First-principles data

According to LDA, ordered Hf0.5Zr0.5SnO4 (Immm, #71) has an average electron effective mass of 0.36 m₀.
At the r²SCAN level, ordered Ba1.5SrCa0.5SiCl2 (C2, #5) shows an average bond length from Ba to its 6 closest atoms of 3.283 Å and an average bond length from Ca to its 6 closest atoms of 3.038 Å.